| compound | symmetry | system | theory | remark | Sc-rich equilibrium activation enthalpy of diffusion via V_Sc, with its most stable site as the zero of energy [eV] | equilibrium activation energy Q for diffusion via Sc vacancies in the Al-rich limit, measured from its lowest-energy site [eV] |
|---|---|---|---|---|---|---|
| cubic AlSc | Pm-3m | Os in solid solution, rich limits set by the pure elements or spontaneous vacancies, ignoring other compounds | PBEsol on r²SCAN geometries | the same calculation in r2SCAN missed its lab check; this route is in doubt | 5.00 | 2.20 |